{"formula": "α-cristobalite SiO2(101) with 4.9 single silanols per nm²", "case": "band of the Si-O stretch of OH bonded to Si (the lower in wavenumber of 2 such; one mode per cell) at the reacting site before the step O-Mo(NMe2)3* → O-MoH(NMe2)2* + MeN=CH2 (earlier: Mo(NMe2)4 binds at O-H and loses NMe2 as HNMe2), 1.6 nm² cell", "xc": "r2SCAN+rVV10", "⟨d⟩ of the stretching bonds [Å]": 1.633, "Cartesian spring constant between the bonded atoms along the internuclear axis [eV/Å²]": 25.3}